DFT results

[PET-OMat-S (machine-learned potential)] Mg2Al2ZnS6 [C2/m]: heat of formation = -1.07 eV atom⁻¹